Computed values

bare TiN(100), surface Ti atom (bonded to 5 N, and to Cl of the adsorbate; 0.1 Å below the adsorbate-free surface's top heavy atom; one of 2 alike) beside intact adsorbed SiMe2Cl2, coverage 0.86 per nm² by RPBE ΔSCF on r²SCAN+rVV10 geometries (remark: its lab check passed, but had no case like this; partly dissociated, with a bond stretched by over 18%; its calibration, in a metal, may not carry over; at best metastable, as a reacted form is lower) -> Ti 2p3/2 core-level binding energy (CLBE, Fermi-level reference, aligned to one measured peak) 454.81 eV
amorphous 5:1:3 indium-gallium-zinc oxide, Zn atom (bonded to 4 O; 2.63 Å from the defect) at interstitial H (charge -1; as H on metal; nearest metals In at 2.0 Å, In at 2.0 Å, Zn at 2.6 Å, Zn at 3.0 Å and Ga at 3.2 Å) by HSE06 on r²SCAN geometries (remark: such values missed their lab check; a learned potential made the glass; usually not the lowest form at this charge) -> QCC C_Q for Zn-67 14.7 MHz